Formula  Symmetry  System  experiment  Functional  Remark  Result
PtNi5Si6  Pmm2, orthorhombic  -  -  PBEsol  -  ρ_calc 7.646 g/cm^3; mean nearest-neighbour distance 2.315 angstrom; cell length a 3.086 angstrom; unit-cell parameter b 3.262 angstrom; c 14.18 angstrom; ⟨d⟩ from the Pt site to its 6 NNs 2.461 angstrom
Nb3Ru5Ni4  Pmmm, orthorhombic  -  -  r²SCAN  -  ρ_calc 10.49 g/cm^3; mean nearest-neighbour distance 2.641 angstrom; cell length a 3.800 angstrom; unit-cell parameter b 3.831 angstrom; c 11.08 angstrom; ⟨d⟩ from the Ni site to its 12 NNs 2.665 angstrom
Zr2TiCu3  P4/mmm, tetragonal  -  -  r²SCAN  -  ρ_calc 7.128 g/cm^3; mean nearest-neighbour distance 2.731 angstrom; cell length a 3.194 angstrom; c 9.615 angstrom; mean radius of the first coordination shell around the copper site 2.902 angstrom
C14H12Ag2F6N4S4  P-1, triclinic  -  -  r2SCAN+D3(BJ)  -  ρ_calc 2.176 g/cm^3; mean nearest-neighbour distance 1.279 angstrom; cell length a 7.080 angstrom; unit-cell parameter b 8.383 angstrom; c 9.021 angstrom; mean radius of the first coordination shell around the sulfur site 1.671 angstrom
Pd5Cu3  I4mm, tetragonal  -  -  r²SCAN  -  ρ_calc 10.95 g/cm^3; mean nearest-neighbour distance 2.610 angstrom; cell length a 3.820 angstrom; c 15.02 angstrom; ⟨d⟩ from the Pd site to its 12 NNs 2.714 angstrom
Hf5Cr2N3  R-3m, rhombohedral  -  -  r²SCAN  -  ρ_calc 11.74 g/cm^3; mean nearest-neighbour distance 2.379 angstrom; cell length a 3.167 angstrom; c 50.74 angstrom; ⟨d⟩ from the Cr site to its 12 NNs 3.026 angstrom
MgCu2-type ErAl2  -  -  density 6.203 g/cm³ (X-ray density), a = 7.79 Å  PBEsol  -  ρ_calc 6.212 g/cm^3; mean nearest-neighbour distance 2.913 angstrom; cell length a 7.792 angstrom; ⟨d⟩ from the Er site to its 16 NNs 3.266 angstrom
Nb2Pt5Al  Pmmm  -  -  r²SCAN  -  ρ_calc 15.75 g/cm^3; mean nearest-neighbour distance 2.780 angstrom; cell length a 3.952 angstrom; unit-cell parameter b 3.987 angstrom; c 7.950 angstrom; ⟨d⟩ from the Pt site to its 12 NNs 2.809 angstrom
Eu2Zn7Al  P-4m2, tetragonal  -  -  PBEsol  -  ρ_calc 7.062 g/cm^3; mean nearest-neighbour distance 2.634 angstrom; ⟨d⟩ from the Eu site to its 16 NNs 3.289 angstrom
V12SnAs3  Fm-3, cubic  -  -  r²SCAN  -  ρ_calc 7.308 g/cm^3; mean nearest-neighbour distance 2.416 angstrom; cell length a 9.538 angstrom; ⟨d⟩ from the Sn site to its 12 NNs 2.730 angstrom
La2AsSe  P4/mmm, tetragonal  -  -  r²SCAN  -  ρ_calc 6.166 g/cm^3; mean nearest-neighbour distance 3.071 angstrom
PdGe3P4  I-42m, tetragonal  -  -  r²SCAN  -  ρ_calc 4.663 g/cm^3; mean nearest-neighbour distance 2.325 angstrom; cell length a 5.430 angstrom; c 10.83 angstrom; ⟨d⟩ from the Ge site to its 4 NNs 2.366 angstrom
Si6H14O5  C2, monoclinic  pressurized to 3 GPa  -  r2SCAN+D3(BJ)  -  ρ_calc 1.736 g/cm^3; mean nearest-neighbour distance 1.260 angstrom; mean radius of the first coordination shell around the silicon site 1.482 angstrom
CrFe2S4  P-1  -  -  PBEsol  doubtful  ρ_calc 5.343 g/cm^3; mean nearest-neighbour distance 2.210 angstrom; cell length a 3.206 angstrom; unit-cell parameter b 5.648 angstrom; c 5.832 angstrom; ⟨d⟩ from the Fe site to its 9 NNs 2.447 angstrom
Nb2VSiGe5  C2, monoclinic  -  -  r²SCAN  -  ρ_calc 7.548 g/cm^3; mean nearest-neighbour distance 2.590 angstrom; cell length a 4.868 angstrom; unit-cell parameter b 8.511 angstrom; c 6.669 angstrom; lattice angle β of the conventional cell 90.11 °
V2Co3  Cmcm  -  -  r²SCAN  -  ρ_calc 8.245 g/cm^3; mean nearest-neighbour distance 2.343 angstrom; cell length a 12.82 angstrom; unit-cell parameter b 4.288 angstrom; c 4.084 angstrom; ⟨d⟩ from the Co site to its 12 NNs 2.510 angstrom
MnAuZn6  P4/mmm, tetragonal  collinear AFM, moments changing sign from one (110) plane to the next  -  PBEsol  -  ρ_calc 9.567 g/cm^3; mean nearest-neighbour distance 2.658 angstrom
Sr3Fe2O4I2  I4/mmm, tetragonal  -  -  r²SCAN  -  ρ_calc 5.194 g/cm^3; mean nearest-neighbour distance 2.429 angstrom; cell length a 4.045 angstrom; c 27.06 angstrom; ⟨d⟩ from the I site to its 14 NNs 3.814 angstrom
Mn3SiTe4  I-42m, tetragonal  -  -  PBEsol  not the ground state  ρ_calc 5.100 g/cm^3; mean nearest-neighbour distance 2.635 angstrom; cell length a 6.139 angstrom; c 12.15 angstrom; ⟨d⟩ from the Mn site to its 4 NNs 2.659 angstrom
Bi2TaPO8  P2/c, monoclinic  -  -  r²SCAN  -  ρ_calc 7.303 g/cm^3; mean nearest-neighbour distance 1.803 angstrom; cell length a 6.053 angstrom; unit-cell parameter b 10.24 angstrom; c 6.147 angstrom; lattice angle β of the conventional cell 115.3 °
YTiCu6  Pmm2, orthorhombic  -  -  r²SCAN  -  ρ_calc 7.495 g/cm^3; mean nearest-neighbour distance 2.536 angstrom; cell length a 4.293 angstrom; unit-cell parameter b 5.832 angstrom; c 4.584 angstrom; ⟨d⟩ from the Cu site to its 12 NNs 2.736 angstrom
Hf3FeCu  Fmmm, orthorhombic  -  -  r²SCAN  -  ρ_calc 12.28 g/cm^3; mean nearest-neighbour distance 2.523 angstrom; cell length a 5.611 angstrom; unit-cell parameter b 8.760 angstrom; mean radius of the first coordination shell around the hafnium site 2.955 angstrom
CoFe8Pd3  P2/m, monoclinic  -  -  PBEsol  -  ρ_calc 9.326 g/cm^3; mean nearest-neighbour distance 2.537 angstrom; cell length a 5.137 angstrom; unit-cell parameter b 3.691 angstrom; c 8.102 angstrom; lattice angle β of the conventional cell 107.0 °
VAu  P4/mmm  +3% uniaxial strain along [001]  -  r²SCAN  -  ρ_calc 13.48 g/cm^3; d_max from Au to its first coordination shell 2.842 angstrom
La2FeNiO6  R-3  -  -  r²SCAN  -  ρ_calc 7.103 g/cm^3; mean nearest-neighbour distance 2.014 angstrom; cell length a 5.484 angstrom; c 13.15 angstrom; ⟨d⟩ from the Fe site to its 6 NNs 1.898 angstrom
NiAuCu2In8  I4/mmm, tetragonal  -  -  r²SCAN  -  ρ_calc 8.527 g/cm^3; mean nearest-neighbour distance 2.701 angstrom; ⟨d⟩ from the Ni site to its 8 NNs 2.681 angstrom
Hg6Zn4Se2TeS7  Pm, monoclinic  -  -  r²SCAN  -  ρ_calc 6.597 g/cm^3; mean nearest-neighbour distance 2.461 angstrom; cell length a 7.101 angstrom; unit-cell parameter b 4.084 angstrom; c 17.31 angstrom; lattice angle β of the conventional cell 97.92 °
Ti3CrN2  Imma  -  -  PBEsol  -  ρ_calc 5.445 g/cm^3; mean nearest-neighbour distance 1.990 angstrom; cell length a 5.879 angstrom; unit-cell parameter b 6.970 angstrom; c 6.656 angstrom; ⟨d⟩ from the Cr site to its 3 NNs 1.958 angstrom
LuFeGe2  Cmcm  -  -  PBEsol  -  ρ_calc 9.254 g/cm^3; mean nearest-neighbour distance 2.459 angstrom; cell length a 3.989 angstrom; unit-cell parameter b 16.73 angstrom; c 4.045 angstrom; ⟨d⟩ from the Lu site to its 15 NNs 3.117 angstrom
Rb4ZrTiBi4  I222, orthorhombic  -  -  HSE06  -  ρ_calc 4.910 g/cm^3; mean nearest-neighbour distance 3.189 angstrom; cell length a 7.252 angstrom; unit-cell parameter b 8.053 angstrom; c 15.25 angstrom; ⟨d⟩ from the Bi site to its 2 NNs 2.815 angstrom
RuIrNi3Al5  Cm, monoclinic  -  -  r²SCAN  -  ρ_calc 7.449 g/cm^3; mean nearest-neighbour distance 2.436 angstrom; cell length a 11.40 angstrom; unit-cell parameter b 3.977 angstrom; c 7.002 angstrom; lattice angle β of the conventional cell 121.9 °
HgTe  P63/mmc  at 0.5 GPa  HgTe (zincblende, F-43m) at ambient pressure: density 8.076 g/cm³ (300 K)  PBEsol  -  ρ_calc 8.231 g/cm^3; ΔV/V -1.527 %